Simulation summary

Compound  Case  Theory  Mean number of hydrogen bonds donated to the outer waters  Mean number of hydrogen bonds accepted from the outer waters
aqueous C10H13N2O8³⁻  singlet, protonated at amine N; ligand, in any protonation state: ethylenediaminetetraacetate  B3LYP-D4/C-PCM with 12 explicit outer waters  0.0  12.7